[RPBE//rev-vdW-DF2] reaction Al(C2H5)3* → Al(C2H5)2* + C2H5* on Al-terminated γ-TiAl(110) precovered with 17.5 Al per nm², surface cell area 1.37 nm² (remark: no saddle was found on the path; the top lies below the separated reactants or products): energy of the proposed path's top above the adsorbed reactant = -0.02 eV, energy of the proposed path's top relative to the gas-phase reactant = 0.07 eV, energy of the proposed path's top less that on the clean surface, both relative to the gas = -0.06 eV